Computed values

ZrO2 with the tetragonal P42/nmc structure (lattice-matched to the polar phase's (101) plane under -1% biaxial strain, in its own preferred orientation by energy) was studied in r²SCAN+rVV10, where its V per cation equals 33.25 Å3 and its in-plane film stress, averaged over the two in-plane directions (tensile > 0) equals -3.7 GPa.

Within r²SCAN+rVV10, w-ZnO:Ca with Ca at 4.17% of cation sites (stress-free, Zn46Ca2O48 SQS supercell, one configuration) is found to have a V per cation of 23.77 Å3, a c-to-a ratio of 1.604 and an average internal parameter u of 0.3810.

Within r²SCAN+rVV10, Al-doped polar orthorhombic HfO2 (Pca2₁) with Al on 6.25% of cation sites and charge-compensating vacancies on 1.56% of O sites ((111) film, -2% biaxial strain, one Hf30Al2O63 SQS) (remark: the polar phase is strongly distorted) is found to have a V per cation of 32.57 Å3, a mean displacement of the anions along the polar axis from the cubic fluorite positions of 0.183 angstrom and an in-plane film stress, averaged over the two in-plane directions (tensile > 0) of -4.7 GPa.

Within r²SCAN+rVV10, Ce-substituted Pbca HfO2 (antipolar orthorhombic), Ce/(all cations) = 18.8% (stress-free, Hf26Ce6O64 SQS supercell, one configuration) is found to have a V per cation of 34.45 Å3.

wurtzite AlN with Mg on 25% of the cation sites and Ta on 12.5% of the cation sites (stress-free, one quasi-random Al30Mg12Ta6N48 cell) was studied in r²SCAN+rVV10, where its V per cation equals 22.64 Å3, its c-to-a ratio equals 1.570 and its average internal parameter u equals 0.3865.

Within r²SCAN+rVV10, Ce-doped polar orthorhombic ZrO2 (Pca2₁) with Ce on 12.5% of cation sites (stress-free, Zr28Ce4O64 SQS supercell, one configuration) is found to have a V per cation of 34.87 Å3 and a mean displacement of the anions along the polar axis from the cubic fluorite positions of 0.264 angstrom.

Within r²SCAN+rVV10, monoclinic Hf0.5Zr0.5O2, space group P21/c, doped with barium (3.12% of cation sites) and containing 1.56% compensating oxygen vacancies (lattice-matched to the polar phase's (001) plane under +3% biaxial strain, own minimum-energy orientation, cation disorder from a single Zr16Hf15BaO63 SQS) is found to have a V per cation of 35.52 Å3 and an in-plane film stress, averaged over the two in-plane directions (tensile > 0) of 3.2 GPa.

layered hexagonal (held flat) Al0.75Sc0.25N with Y on 8.33% of the cation sites (clamped to the wurtzite phase's (0001) plane at +1% biaxial strain, one quasi-random Al32Sc12Y4N48 cell) was studied in r²SCAN+rVV10, where its V per cation equals 21.51 Å3, its c-to-a ratio equals 1.362 and its in-plane film stress, averaged over the two in-plane directions (tensile > 0) equals -18.5 GPa.

antipolar orthorhombic (Pbca) HfO2 with Mg on 3.12% of the cation sites and compensating vacancies on 1.56% of the O sites (clamped to the polar phase's (111) plane at 0% biaxial strain, in its own lowest orientation, one quasi-random Hf31MgO63 cell) was studied in r²SCAN+rVV10, where its V per cation equals 33.03 Å3 and its in-plane film stress, averaged over the two in-plane directions (tensile > 0) equals 1.6 GPa.

polar orthorhombic (Pca21) ZrO2 with Ba on 3.12% of the cation sites and compensating vacancies on 1.56% of the O sites (clamped to the polar phase's (111) plane at -2% biaxial strain, in its own lowest orientation, one quasi-random Zr31BaO63 cell) was studied in r²SCAN+rVV10, where its V per cation equals 33.38 Å3 and its in-plane film stress, averaged over the two in-plane directions (tensile > 0) equals -8.0 GPa.

polar orthorhombic (Pca21) HfO2 with 12.5% Si on the cation sites, the dopants filling adjacent cation planes in turn, normal to the a axis (polarization flipped uniformly in a stress-free Hf28Si4O64 cell, polar layers and nonpolar spacers trading roles) was studied in r²SCAN+rVV10, where its volume per cation at the transition state equals 33.93 Å3 and its theoretical band gap (at the transition state) equals 4.7 eV.

Within r²SCAN+rVV10, titanium-doped tetragonal-phase HfO2 (P42/nmc), doping level 6.25% of cation sites (lattice-matched to the polar phase's (001) plane under -3% biaxial strain, own minimum-energy orientation, cation disorder from a single Hf30Ti2O64 SQS) (remark: the tetragonal cell is distorted, and is tetragonal only on average) is found to have a V per cation of 32.38 Å3 and an in-plane film stress, averaged over the two in-plane directions (tensile > 0) of -11.0 GPa.

wurtzite AlN alloyed with Mg and Hf at 16.7% and 16.7% of the cation sites, respectively ((0001) film, -1% biaxial strain, one Al32Mg8Hf8N48 SQS) was studied in r²SCAN+rVV10, where its V per cation equals 22.59 Å3, its c-to-a ratio equals 1.587, its average internal parameter u equals 0.3853 and its in-plane film stress, averaged over the two in-plane directions (tensile > 0) equals -3.4 GPa.

La-doped polar orthorhombic Hf0.5Zr0.5O2 (Pca2₁) with La on 6.25% of cation sites and charge-compensating vacancies on 1.56% of O sites ((111) epitaxial film, biaxial strain of -1%, alloy modelled by one Hf15Zr15La2O63 SQS, spatially uniform switching where the spacer layers turn polar and the polar layers turn into spacers) was studied in r²SCAN+rVV10, where its volume per cation at the transition state equals 33.94 Å3 and its theoretical band gap (at the transition state) equals 4.3 eV.

Lu-doped layered hexagonal GaN (16.7% of cation sites, layers held flat) (pinned to the wurtzite polymorph's (0001) surface mesh, biaxial in-plane strain of -1%, cation disorder from a single Ga40Lu8N48 SQS) was studied in r²SCAN+rVV10, where its V per cation equals 23.53 Å3, its c-to-a ratio equals 1.608 and its in-plane film stress, averaged over the two in-plane directions (tensile > 0) equals -21.2 GPa.

antipolar orthorhombic (Pbca) Hf0.5Zr0.5O2 with Ba on 9.38% of the cation sites and compensating vacancies on 4.69% of the O sites (stress-free, one quasi-random Zr15Hf14Ba3O61 cell) was studied in r²SCAN+rVV10, where its V per cation equals 34.47 Å3.

Within r²SCAN+rVV10, w-GaN:Sc with Sc at 29.2% of cation sites (stress-free, Ga34Sc14N48 SQS supercell, one configuration) is found to have a V per cation of 24.23 Å3, a c-to-a ratio of 1.583 and an average internal parameter u of 0.3846.

wurtzite AlN alloyed with Ca and Hf at 8.33% and 8.33% of the cation sites, respectively (unstressed, one Al40Ca4Hf4N48 SQS, uniform polarity inversion across the flat-layer hexagonal state) was studied in r²SCAN+rVV10, where its volume per cation at the transition state equals 21.23 Å3, its c/a at the transition state equals 1.274 and its theoretical band gap (at the transition state) equals 2.5 eV.

monoclinic (P21/c) Hf0.5Zr0.5O2 with Ti on 6.25% of the cation sites (clamped to the polar phase's (111) plane at -1% biaxial strain, in its own lowest orientation, one quasi-random Hf15Zr15Ti2O64 cell) was studied in r²SCAN+rVV10 (remark: the monoclinic phase is strongly distorted), where its V per cation equals 34.60 Å3 and its in-plane film stress, averaged over the two in-plane directions (tensile > 0) equals -0.2 GPa.

Within r²SCAN+rVV10, monoclinic (P21/c) HfO2 with Ca on 3.12% of the cation sites and compensating vacancies on 1.56% of the O sites (clamped to the polar phase's (111) plane at -1% biaxial strain, in its own lowest orientation, one quasi-random Hf31CaO63 cell) (remark: the monoclinic phase is strongly distorted) is found to have a V per cation of 34.61 Å3 and an in-plane film stress, averaged over the two in-plane directions (tensile > 0) of -0.3 GPa.

Within r²SCAN+rVV10, Mg,O-codoped wurtzite AlN with 2.08% of the cation sites occupied by Mg and 2.08% of the anion sites by O (unstressed, one Al47MgN47O SQS, uniform polarity inversion across the flat-layer hexagonal state) is found to have a volume per cation at the transition state of 19.65 Å3, a c/a at the transition state of 1.305 and a theoretical band gap (at the transition state) of 3.9 eV.

Within r²SCAN+rVV10, Te-doped orthorhombic Pbcn HfO2 with 12.5% of cation sites doped (stress-free, Hf28Te4O64 SQS supercell, one configuration) is found to have a V per cation of 36.55 Å3.

Within r²SCAN+rVV10, wurtzite GaN alloyed with Ca and Si at 8.33% and 8.33% of the cation sites, respectively (zero pressure, single Ga40Ca4Si4N48 SQS realization, lowest switching path found with all atoms free to move independently, 48 f.u.) is found to have a volume per cation at the transition state of 23.59 Å3, a c/a at the transition state of 1.640 and a theoretical band gap (at the transition state) of 2.0 eV.

Within r²SCAN+rVV10, vacancy-compensated antipolar Pbca-Hf0.5Zr0.5O2 (3.12 cation% La, 3.12 cation% Sc, 1.56% of O sites vacant) (stress-free, Hf15Zr15LaScO63 SQS supercell, one configuration) is found to have a V per cation of 33.53 Å3.

Hf0.5Zr0.5O2, polar orthorhombic Pca21 structure, O sublattice 1.56% vacant with no charge compensation ((001) film, -2% biaxial strain, one Hf16Zr16O63 SQS) was studied in r²SCAN+rVV10, where its V per cation equals 32.55 Å3, its mean displacement of the anions along the polar axis from the cubic fluorite positions equals 0.309 angstrom and its in-plane film stress, averaged over the two in-plane directions (tensile > 0) equals -10.1 GPa.

Within r²SCAN+rVV10, wurtzite Al0.75Sc0.25N with Y on 12.5% of the cation sites (stress-free, one quasi-random Al30Sc12Y6N48 cell) is found to have a V per cation of 24.02 Å3, a c-to-a ratio of 1.514 and an average internal parameter u of 0.3992.

rock salt ZnO with Li on 8.33% of the cation sites and Ga on 8.33% of the cation sites (stress-free, one quasi-random Zn40Li4Ga4O48 cell) was studied in r²SCAN+rVV10, where its V per cation equals 18.99 Å3.

Within r²SCAN+rVV10, wurtzite AlN alloyed with Zn and V at 16.7% and 8.33% of the cation sites, respectively (zero pressure, single Al36Zn8V4N48 SQS realization, lowest switching path found with all atoms free to move independently, 48 f.u.) is found to have a volume per cation at the transition state of 21.76 Å3, a c/a at the transition state of 1.612 and a theoretical band gap (at the transition state) of 0.6 eV.

HfO2 with the tetragonal P42/nmc structure (fully relaxed cell) was studied in r²SCAN+rVV10, where its V per cation equals 32.95 Å3.

Within r²SCAN+rVV10, polar o-Hf0.5Zr0.5O2 co-doped on the cation sublattice with Y (6.25%) and Ta (6.25%) ((001) film, 0% biaxial strain, one Hf14Zr14Y2Ta2O64 SQS) is found to have a V per cation of 33.66 Å3, a mean displacement of the anions along the polar axis from the cubic fluorite positions of 0.285 angstrom and an in-plane film stress, averaged over the two in-plane directions (tensile > 0) of 0.0 GPa.

Within r²SCAN+rVV10, Zn+Ta co-substituted rocksalt GaN (cation-site fractions: 16.7% Zn, 8.33% Ta) (stress-free, Ga36Zn8Ta4N48 SQS supercell, one configuration) is found to have a V per cation of 19.33 Å3.

Within r²SCAN+rVV10, La-doped layered hexagonal AlN (8.33% of cation sites, layers held flat) (pinned to the wurtzite polymorph's (0001) surface mesh, biaxial in-plane strain of 0%, cation disorder from a single Al44La4N48 SQS) is found to have a V per cation of 20.82 Å3, a c-to-a ratio of 1.496 and an in-plane film stress, averaged over the two in-plane directions (tensile > 0) of -24.0 GPa.